- monoclinic Rb2K2CsF5 [C2/m]: r²SCAN+D3(BJ) electron effective mass m* 0.48 m_e
- monoclinic CdZnBe2S4 [Pm]: DFT (LDA) electron effective mass m* 0.26 m_e
- monoclinic SiGe3Cl8 [Pm]: r²SCAN+D3(BJ) electron effective mass m* 0.31 m_e
- orthorhombic Sc2SrO4 [Ama2]: r²SCAN+rVV10 electron effective mass m* 0.56 m_e
- tetragonal Ca2La4SrBaO10 [I422]: r²SCAN+D3(BJ)-ATM electron effective mass m* 0.78 m_e
- NaSrRhF6 [P312]: AM05 (remark: doubtful) electron effective mass m* 4.57 m_e
- CaSnN2 [I-42d]: TASK electron effective mass m* 0.34 m_e
- CaB2GeO6 [R-3]: r²SCAN+rVV10 electron effective mass m* 1.28 m_e
- cubic Li3CsBr4 [Pm-3m]: DFT (LDA) electron effective mass m* 0.37 m_e
- monoclinic SnGe3SeTe3 [Pm]: r²SCAN+rVV10+SOC electron effective mass m* 0.20 m_e
- Y3Sc2Al2N7 [R-3m]: DFT-r2SCAN electron effective mass m* 0.30 m_e
- rhombohedral Bi4Ir4TeSe3 [R3]: DFT-PBEsol electron effective mass m* 0.38 m_e
- orthorhombic Ga3In2N5 [Imm2]: DFT-HSE06 electron effective mass m* 0.14 m_e
- Ba2MgAl2O6 [R-3m]: LMBJ electron effective mass m* 0.50 m_e
- orthorhombic Cu2GeS3 [Cmc2_1]: DFT (LDA) electron effective mass m* 0.09 m_e
- trigonal Zn5BeS4Se2 [P3m1]: DFT-HSE06 electron effective mass m* 0.20 m_e
- CdZn3SeTeS2 [Pmm2]: GLLB-SC electron effective mass m* 0.14 m_e
- monoclinic SiGe3N4 [Pm]: DFT-r2SCAN electron effective mass m* 0.44 m_e
- BaAg2SiSTe3 [Cm]: BEEF-vdW electron effective mass m* 0.16 m_e
- cubic K2ZnMgF6 [Fm-3m]: DFT-r2SCAN electron effective mass m* 0.53 m_e
- rhombohedral LuLi3Br6 [R3]: DFT (LDA) (remark: doubtful) electron effective mass m* 1.64 m_e
- rhombohedral PbGa2BaO6 [R-3]: DFT-PBEsol electron effective mass m* 0.37 m_e
- monoclinic ScTeBr [C2/m]: DFT (LDA) electron effective mass m* 0.96 m_e
- trigonal SrNa2S2 [P-3m1]: mTASK electron effective mass m* 0.71 m_e